Simulation summary

Task: estimate the r²SCAN result for an O-for-N substitution at a dangling-bond N back-bonded to two Si, near the Si$_{3}$N$_{4}$/GaN interface on the polar faces (2.7 Å into the amorphous Si3N4 from interface 1, the Ga face, (0001), of GaN against Si3N4) (remark: one site in one model; shallow levels aren't counted).
Answer: charge state stable throughout the band gap of GaN 0.00 e